Simulation summary

We ran GLLB-SC on trigonal Mo4SeTe7 (#156) (-2.4% biaxial strain in the (0001) plane) and found that its electron effective mass m* is 0.52 m_0. We ran r2SCAN on cubic TiPt2Al (#225) and found that its formation energy is -1.00 eV/atom. We ran r²SCANh on tetragonal CdHfF6 (#123) (P4/mmm order with 33% unlike pairs) and found that its median ħω of optical transitions is 13.18 eV. When trigonal TiSnPtSe6 (#149) (at 6 GPa) is calculated with B3LYP (remark: doubtful: the k-points may have missed a band edge, or a crossing of bands), the calculated E_gap is 0.48 eV. We ran PBEsol on cubic Ru2NiAl (#225) and found that its formation energy is -0.15 eV/atom. When tetragonal Ba5P2OSe (#123) is calculated with MS1, the formation energy is -1.66 eV/atom. We ran r²SCAN+rVV10 on monoclinic ZnCdHg4Se2Te4 (#5) and found that its mean atomic volume is 28.9 Å³/atom. When TiPt8 (I4/mmm) (-0.5% uniaxial strain along [001]) is calculated with EAM (force field), the ΔE vs. the undeformed cell is 0.127 meV atom⁻¹ and the uniaxial normal stress (compression negative) is -0.561 GPa. When monoclinic CoAsO4 (#10) is calculated with HSE06, the calculated lowest direct bandgap is 4.450 eV. We ran SCAN on cubic PbCrF6 (#225) (remark: doubtful: it includes the strain energy of another functional's geometry) and found that its formation energy is -2.62 eV/atom. We ran r²SCAN+D3(BJ) on TeAs2 (P-3m1) (+0.75% uniaxial strain along [1-100]) and found that its a-axis lattice constant is 3.937 Å, its lattice parameter c is 16.66 Å, its mass per unit volume is 6.210 g/cm^3, its mean nearest-neighbour distance is 2.713 Å, its minimum first-shell distance around As is 2.575 Å and its longest As bond length in the first coordination shell is 2.959 Å. We ran HSE12 on cubic TiBi (#198) (on the lattice of ZrBi) and found that its Poisson's ratio (Voigt–Reuss–Hill average) is 0.408, its polycrystalline longitudinal sound velocity is 2.662 km s⁻¹, its polycrystalline transverse sound velocity is 1.051 km s⁻¹ and its Debye temperature Θ_D from the average sound velocity is 122.8 K. We ran r²SCAN+rVV10 on CrCo2 (Cmcm) and found that its mean atomic volume is 10.2 Å³/atom. When cubic Rh7Au (#225) is calculated with r2SCAN, the mean atomic volume is 14.2 Å³/atom. When triclinic C7H6N4S (#2) (at 0.5 GPa) is calculated with HSE06+D3(BJ), the calculated lowest direct bandgap is 2.913 eV. When monoclinic C5H4N2O2 (#11) is calculated with PBEsol+D3(BJ) (remark: doubtful), the electron effective mass m* is 3.19 m_0.